Calculated properties

We ran r²SCAN on orthorhombic Zr2Ru5B4 [#55] and found that its shortest B–B bond length is 1.74 angstrom, its first-neighbor distance r(Ru–B) is 2.16 angstrom and its first-neighbor distance r(Zr–Ru) is 2.71 angstrom.